DFT-r2SCAN predicts that MnZn (space group Pm-3m) has a net magnetic moment μ of 1.87 μB/atom.

DFT (LDA) predicts that MnLi2Sn (space group Fm-3m) has a net magnetic moment μ of 0.95 μB/atom.

DFT (LDA) gives a sheet of CoTiO2Br2 a net magnetic moment μ of 0.50 μB/atom.

DFT-PBEsol gives CdCu2O3 (space group P3m1) (+1.6% biaxial strain in the (0001) plane) a net magnetic moment μ of 0.10 μB/atom.